Cs$_3$Pd$_2$O$_4$ (Cmcm) / r2SCAN+rVV10 (remark: the magnetic order is undecided) / net magnetization 0.1 μB per atom
Rb$_4$NbSbCl$_{12}$ (P4/mmm) / r2SCAN+rVV10 / E$_f$ -1.8 eV/atom
HfZrNi (P4$_2$/mcm) / GGA-PBE / E$_f$ -0.3 eV/atom
Ti$_3$P (Pm$\bar{3}$n) / r²SCAN / calculated bandgap energy 0.0 eV
La2PtSi3 (Pmma) / r²SCAN / cell volume per atom 22 Å^3/atom
Li$_8$V$_9$O$_{12}$(AsO$_4$)$_7$ (P1) / r2SCAN+U (remark: the magnetic order is undecided) / net magnetization 0.1 μB per atom
BiCuTeBr2 (P-3m1) / HSEsol / calculated smallest direct band-gap energy E$_g$,dir 1.55 eV / calculated band gap including spin-orbit coupling 0.72 eV / ρ$_{calc}$ 6.17 g cm⁻³ / E$_{compound}$ − E$_{competing}$ phases 35 meV/atom
RbFeMo$_2$O$_8$ (P$\bar{3}$m1) / r2SCAN+U / ρ$_{calc}$ 3.63 g cm⁻³ / E$_{compound}$ − E$_{competing}$ phases -9 meV/atom
FeGaO(PO$_4$) (C2/m) / r²SCAN / largest atomic magnetic moment 3.28 Bohr magnetons / μ_0M_s 0.00 T / energy advantage of parallel spin alignment over the best alternative arrangement -33.1 meV per magnetic atom
TlBeF$_3$ (P2$_1$/m) / HSE / calculated bandgap energy 4.9 eV
K$_4$Au$_3$F$_{13}$ (P4/m) / r²SCAN / E$_f$ -1.9 eV/atom
U3Co2Ga3 (Cmcm) / r²SCAN / net magnetization 0.8 μB per atom
CoAlSi (P4/nmm) / r²SCAN / E$_f$ -0.3 eV/atom
Fe(SO4)F (C2/c), element: Fe / PBEsol+U+V / mean linear-response U 6.82 eV / average intersite interaction V with the ligands from linear-response theory 1.59 eV / fraction of d character at the top of the valence band in PBEsol+U+V 2 %
Zn$_2$SnGeN$_4$ (I$\bar{4}$2m) / r2SCAN with spin-orbit coupling / VBM spin splitting (r2SCAN) 0.000 meV / Rashba parameter at the VBM (r2SCAN) 0.05 eV Å / conduction-band-edge spin splitting calculated with r²SCAN 0.000 meV / Rashba parameter at the conduction band minimum (r2SCAN) 0.02 eV Å / r2SCAN VBM valley splitting 0.000 meV
Hf3Ge2B4 (Cmmm), no spin / GGA-PBE / E$_f$ -0.6 eV/atom
UGeTe (I4/mmm) / r²SCAN (remark: the crystal is unstable) / energy released on reaction with ice 3.17 eV per molecule
LiAgTe$_2$F$_{10}$ (P$\bar{1}$) / r2SCAN+D4 / calculated smallest direct band-gap energy E$_g$,dir 4.05 eV
Cs$_2$AgSb (Cmcm) / HSE / cell volume per atom 43 Å^3/atom
Cs$_2$CdI$_4$ (I$\bar{4}$2d) / r2SCAN+rVV10 / ρ$_{calc}$ 3.99 g cm⁻³ / E$_{compound}$ − E$_{competing}$ phases 100 meV/atom / E$_{coh}$ per atom 2.49 eV/atom
V$_3$Re$_3$RuSi (R3m) / r²SCAN / bulk modulus B 299 GPa
KAgAu$_2$Se$_2$ (C2/m), temperature: 300, doping: 20 / r2SCAN's bands with HSE06's correction to the gap (with spin-orbit coupling) / calculated bandgap including spin-orbit coupling (negative if the bands overlap) 1.97 eV
MnFeF$_6$ (P4/mmm) / r2SCAN+U / cell volume per atom 14 Å^3/atom
RbLiSiF6 (P-31c) / r²SCAN / E$_f$ -3.4 eV/atom
CsPb3O6 (C2/m) / r²SCAN / net magnetization 0.0 μB per atom
NaLu$_3$O$_5$ (Cm) / r2SCAN+rVV10 / net magnetization 0.0 μB per atom
K$_2$MnO$_4$ (C2/m) / r2SCAN+U+rVV10 / net magnetization 0.0 μB per atom
Li$_3$As (P6$_3$/mmc) / HSE / calculated smallest direct band-gap energy E$_g$,dir 2.50 eV
Tl$_4$PbO$_3$ (P3m1) / HSE / E$_f$ -0.5 eV/atom
Na2NiTiO4 (Pmma) / r2SCAN+U / largest atomic magnetic moment 1.67 Bohr magnetons / μ_0M_s 0.00 T / energy advantage of parallel spin alignment over the best alternative arrangement -36 meV per magnetic atom
Mn$_3$Fe$_5$ (P4/mmm) / r²SCAN / net magnetization 2.1 μB per atom
Co4Se3S5 (R3) / r2SCAN+rVV10 / cell volume per atom 15 Å^3/atom